DFT results

Crystal, Case, Functional, Remark, Result
bixbyite In₂O₃, "F interstitial adjacent to Ge replacing In (Fᵢ–Ge_In), charge +1, spin 1/2, on the In site with 6 O at a mean 2.18 Å, about C1 symmetry, nucleus: In with 6 O at 2.10 to 2.37 Å, 2.37 Å from the atom with the most spin", DD-PBE0 on HSE06 geometries, "a lower, rearranged state exists", C_Q(¹¹⁵In) -197 MHz; integrated spin magnetization in the atom's Voronoi volume -0.003 electrons
gaseous Co(allyl)(CO)2⁺, "doublet, cation of: (allyl)dicarbonylcobalt", ωB97X-D3(BJ), -, shortest center-to-ligand Co-C distance 1.885 Å; max. central atom-ligand distance d(Co-C) 2.058 Å; C–Co–C valence angle 103 °; smallest C-Co-allyl angle 128 degrees; largest C-Co-allyl angle 129 degrees
gaseous Rh, name: rhodium atom, ωB97M-V//ωB97X-D3(BJ), not checked against measurements; a ground state's spin is unsure; an atom's spin-orbit lowering may be too small, EA_ad 1.00 eV
CH₄(ads) on Ir(211), -, detailed balance with unit sticking on rev-vdW-DF2, this method missed its lab check on binding energies, log10 of the thermal desorption rate constant k_des in s⁻¹ at 200 °C 11.6; log10 of the thermal desorption rate constant k_des in s⁻¹ at 300 °C 11.9; log10 of the thermal desorption rate constant k_des in s⁻¹ at 400 °C 12.0